Calculated properties

| compound | symmetry | functional | result | measured |
|---|---|---|---|---|
| NaLiMoO4 | Imma | r²SCAN | density 3.73 g/cm³; energy above competing phases 30 meV/atom; cohesive energy 5.06 eV/atom | - |
| ZrOs | Pm-3m | r²SCAN | density 13.33 g/cm³; cohesive energy 7.53 eV/atom; states at Fermi level 0.179 per eV per atom | - |
| cubic AcKS2 | No. 227 | r2SCAN+rVV10 | density 4.49 g/cm³; energy above competing phases -75 meV/atom; cohesive energy 4.92 eV/atom | - |
| monoclinic selenium dioxide | No. 4 | r2SCAN+rVV10 | density 4.15 g/cm³; cohesive energy 3.50 eV/atom | SeO2 (selenolite, P42/mbc): density 4.162 g/cm³ |
| monoclinic TaO4Cl | No. 9 | r2SCAN+rVV10 | density 5.38 g/cm³; energy above competing phases 228 meV/atom; cohesive energy 5.16 eV/atom | - |
| tetragonal CdCa4O5 | No. 87 | r²SCAN | density 4.32 g/cm³; energy above competing phases 0 meV/atom; cohesive energy 5.19 eV/atom | - |
| monoclinic Ti3LiN4 | No. 12 | r²SCAN | density 4.61 g/cm³; energy above competing phases -30 meV/atom | - |
| monoclinic Na3Lu2P3O12 | No. 15 | r²SCAN | density 4.32 g/cm³; energy above competing phases 15 meV/atom; cohesive energy 5.70 eV/atom | - |
| orthorhombic calcium magnesium silicide | No. 62 | r²SCAN | density 2.24 g/cm³; energy above competing phases -80 meV/atom; cohesive energy 3.32 eV/atom | - |
| orthorhombic Nb2SbO7F | No. 65 | r2SCAN+rVV10 | density 5.55 g/cm³; energy above competing phases -34 meV/atom; cohesive energy 5.95 eV/atom | - |
| Ra2P2Se6 | P21/c | r2SCAN+rVV10 | density 5.55 g/cm³; energy above competing phases -69 meV/atom; cohesive energy 3.85 eV/atom | - |
| monoclinic metavanadic acid | No. 5 | r2SCAN+rVV10 | density 3.26 g/cm³; energy above competing phases 78 meV/atom; cohesive energy 5.16 eV/atom | - |
| tetragonal Cd5Nb22C22 | No. 139 | r²SCAN | density 7.85 g/cm³; energy above competing phases 35 meV/atom; cohesive energy 6.96 eV/atom; states at Fermi level 0.36 per eV per atom | - |
| tetragonal PdLiH | No. 123 | r²SCAN | density 6.33 g/cm³; energy above competing phases -6 meV/atom; cohesive energy 3.09 eV/atom; states at Fermi level 0.17 per eV per atom | - |
| CsGaSi2O6 | C2221 | r²SCAN | density 3.53 g/cm³; energy above competing phases 28 meV/atom; cohesive energy 5.69 eV/atom | - |
| hexagonal ScU2B6C3 | No. 191 | r²SCAN | density 8.16 g/cm³; energy above competing phases -38 meV/atom; cohesive energy 6.84 eV/atom; states at Fermi level 0.42 per eV per atom | - |
| InNbS2 | P-6m2 | optB86b-vdW | density 5.44 g/cm³; energy above competing phases -19 meV/atom; states at Fermi level 0.37 per eV per atom | - |
| tetragonal Pd2Th | No. 139 | r2SCAN+rVV10 | density 11.93 g/cm³; energy above competing phases -6 meV/atom; cohesive energy 5.98 eV/atom; states at Fermi level 0.37 per eV per atom | - |
| K2SiTe3 | Cmc21 | r2SCAN+rVV10 | density 3.21 g/cm³; energy above competing phases 91 meV/atom; cohesive energy 3.06 eV/atom | - |
| paraelectric antimony sulfoiodide | - | r2SCAN+D4 | density 5.08 g/cm³; energy above competing phases -33 meV/atom | density 5.33 g/cm³ (308 K, X-ray) |
| anatase-type zirconium dioxide | - | r²SCAN | density 4.76 g/cm³; energy above competing phases 48 meV/atom | ZrO2 (phase not stated): density 6.1 g/cm³ (ceramic, hot isostatically pressed) |
| tetragonal Sc3IF8 | No. 123 | r²SCAN | density 3.06 g/cm³; energy above competing phases 26 meV/atom; cohesive energy 5.62 eV/atom | - |
| rhombohedral CeLa2O5 | No. 166 | r²SCAN | density 6.76 g/cm³; energy above competing phases 10 meV/atom; cohesive energy 6.94 eV/atom | - |
| hexagonal SnAuLa | No. 187 | r²SCAN | density 9.54 g/cm³; energy above competing phases 44 meV/atom; cohesive energy 4.45 eV/atom; states at Fermi level 0.24 per eV per atom | - |
| AlVO4 | P2/c | r2SCAN+rVV10 | density 4.34 g/cm³; energy above competing phases 33 meV/atom; cohesive energy 6.20 eV/atom | - |
| rhombohedral InYSe2 | No. 166 | r²SCAN | density 5.25 g/cm³; energy above competing phases 37 meV/atom; cohesive energy 4.40 eV/atom | - |
| marcasite-type osmium diphosphide | - | r²SCAN | density 9.44 g/cm³; energy above competing phases -129 meV/atom; cohesive energy 5.57 eV/atom | density 9.531 g/cm³ (loellingite, 298 K) |
| tetragonal KLiN2O6 | No. 81 | r²SCAN | density 1.96 g/cm³; energy above competing phases 54 meV/atom; cohesive energy 3.89 eV/atom | - |
| hexagonal AgCaP | No. 194 | r2SCAN+rVV10 | density 4.83 g/cm³; energy above competing phases 31 meV/atom; cohesive energy 3.83 eV/atom | - |
| tetragonal NbSiP | No. 129 | r²SCAN | density 5.54 g/cm³; energy above competing phases 17 meV/atom; cohesive energy 5.55 eV/atom; states at Fermi level 0.23 per eV per atom | - |
| tetragonal RhSrH2 | No. 123 | r²SCAN | density 6.12 g/cm³; energy above competing phases 28 meV/atom; cohesive energy 3.53 eV/atom; states at Fermi level 0.21 per eV per atom | - |
| rhombohedral PbInRh3Se2 | No. 166 | r²SCAN | density 9.65 g/cm³; energy above competing phases -10 meV/atom; cohesive energy 4.27 eV/atom; states at Fermi level 0.05 per eV per atom | - |